Simulation summary

DFT-PBEsol gives Li₅SbO₅ (C2/m, No. 12) a lowest ω_opt(Γ) (< 0 if imaginary) of 174.3 1/cm.
PET-MAD-S 1.6 (machine-learned potential) predicts that Zn3Cd4SeTe6 (Cm) has a lowest ω_opt(Γ) (< 0 if imaginary) of 29.73 1/cm.
SevenNet-0 (machine-learned potential) predicts that Mg₃SeTe₂ (Imm2, No. 44) has a lowest ω_opt(Γ) (< 0 if imaginary) of 51.29 1/cm.
PET-OMat-S (machine-learned potential) predicts that GaIn₂Sb₃ (I4̄m2, No. 119) has a lowest ω_opt(Γ) (< 0 if imaginary) of 35.99 1/cm.
EAM (force field) gives CuCo₂ (I4/mcm, No. 140) a lowest ω_opt(Γ) (< 0 if imaginary) of -70.55 1/cm.
SevenNet-l3i5 (machine-learned potential) gives a two-dimensional (2D) nanosheet of AuBr (+1% biaxial strain in its plane) (remark: doubtful: it relaxed to a cell whose proportions differ from the given one's by over 8%) a lowest ω_opt(Γ) (< 0 if imaginary) of 29.10 1/cm.
DFT-PBEsol predicts that Al2AsSb (R3m) has a lowest ω_opt(Γ) (< 0 if imaginary) of 56.21 1/cm.
SevenNet-0 (machine-learned potential) gives Ca2BiTaO6 (Pmm2) a lowest ω_opt(Γ) (< 0 if imaginary) of -146.6 1/cm.
PET-MAD-S 1.6 (machine-learned potential) gives a two-dimensional (2D) nanosheet of GaS a lowest ω_opt(Γ) (< 0 if imaginary) of 69.57 1/cm.
PET-OMAD-S (machine-learned potential) gives Re2Zn (I4/mmm) a lowest ω_opt(Γ) (< 0 if imaginary) of 180.2 1/cm.
WC predicts that ZnSiO₃ (R32, No. 155) has a lowest ω_opt(Γ) (< 0 if imaginary) of 62.57 1/cm.
PET-MAD-S 1.6 (machine-learned potential) predicts that Na4GeCS6 (Cm) has a lowest ω_opt(Γ) (< 0 if imaginary) of 15.83 1/cm.